Relaxed structures from a DFT study of these cases:
- Ag on Ir's site in IrSi (Pnma)
- Ag on Si's site in IrSi (Pnma)
- interstitial Ag in IrSi (Pnma)
- an added Ag atom in IrSi (Pnma)
- dissolved Ag in IrSi (Pnma)
- Ag migration by the interstitial mechanism in IrSi (Pnma)
- Ag migration by the vacancy mechanism in IrSi (Pnma)

They can include metastable forms and reference structures, such as a clean host or a free molecule. Learned potentials proposed many of the starting structures, and made any amorphous part.

The perfect supercell (48 Ir and 48 Si atoms), relaxed in r2SCAN:
96
Lattice="0 9.7763 6.2649 0 -9.7763 6.2649 11.0793 0 6.2649" pbc="T T T"
Ir 0.005 0.814 1.285
Si 1.002 -2.444 3.53
Si 1.001 0.815 3.53
Si 1.002 4.073 3.53
Ir 2.757 -4.073 4.418
Ir 2.757 -0.815 4.418
Ir 2.757 2.444 4.417
Ir 5.527 -0.815 4.979
Ir 5.527 2.444 4.979
Si 3.771 -5.703 5.866
Si 3.771 -2.444 5.866
Si 3.771 0.815 5.867
Si 9.311 0.815 5.866
Si 3.771 4.073 5.866
Si 1.761 -7.332 6.662
Si 1.76 -4.074 6.662
Si 1.76 -0.815 6.662
Si 7.3 -0.815 6.662
Si 1.76 2.444 6.662
Si 7.3 2.444 6.662
Si 1.76 5.703 6.662
Ir 0.005 -5.703 7.55
Ir 5.544 -5.703 7.55
Ir 0.005 -2.444 7.55
Ir 5.544 -2.444 7.55
Ir 0.005 0.815 7.55
Ir 5.544 0.815 7.55
Ir 5.544 4.073 7.55
Ir 0.005 7.332 7.55
Ir 0.005 4.073 7.55
Ir 2.774 -8.962 8.111
Ir 2.774 -5.703 8.111
Ir 2.775 -2.444 8.111
Ir 8.314 -2.444 8.111
Ir 2.774 0.814 8.111
Ir 8.314 0.815 8.111
Ir 2.774 4.073 8.111
Ir 8.314 4.074 8.111
Ir 2.775 7.332 8.111
Si 4.53 -7.332 8.999
Si 4.53 -4.074 8.999
Si 10.07 -4.074 8.999
Si 4.53 -0.815 8.999
Si 10.07 -0.815 8.999
Si 4.53 2.444 8.999
Si 10.07 2.444 8.999
Si 4.53 5.703 8.999
Si 4.53 8.961 8.999
Si 6.541 -8.962 9.795
Si 6.541 -5.703 9.795
Si 1.002 -2.444 9.795
Si 6.541 -2.444 9.795
Si 1.002 0.815 9.795
Si 6.541 0.815 9.795
Si 1.002 4.073 9.795
Si 6.541 4.073 9.795
Si 6.541 7.332 9.795
Ir 8.297 -7.332 10.682
Ir 2.757 -4.074 10.682
Ir 8.297 -4.074 10.682
Ir 2.757 -0.815 10.682
Ir 8.297 -0.815 10.682
Ir 2.757 2.444 10.682
Ir 8.297 2.444 10.682
Ir 8.297 5.703 10.682
Ir 8.297 8.961 10.682
Ir 11.067 -7.332 11.244
Ir 5.527 -4.074 11.244
Ir 11.067 -4.073 11.244
Ir 5.527 -0.815 11.244
Ir 11.067 -0.815 11.244
Ir 5.527 2.444 11.244
Ir 11.067 2.444 11.244
Ir 5.527 5.703 11.244
Ir 11.067 5.703 11.244
Si 9.311 -5.703 12.131
Si 3.771 -2.444 12.131
Si 9.311 -2.444 12.131
Si 3.771 0.814 12.131
Si 9.311 0.814 12.131
Si 9.311 4.073 12.131
Si 9.311 7.332 12.131
Si 7.3 -4.074 12.927
Si 1.76 -0.815 12.927
Si 7.3 -0.815 12.927
Si 7.3 2.444 12.927
Si 7.3 5.703 12.927
Ir 5.544 -2.444 13.815
Ir 5.544 0.815 13.815
Ir 8.314 -2.444 14.376
Ir 8.314 0.815 14.376
Ir 8.314 4.073 14.376
Si 10.07 -4.074 15.264
Si 10.07 -0.815 15.264
Si 10.07 2.444 15.264
Ir 11.067 -0.815 17.509
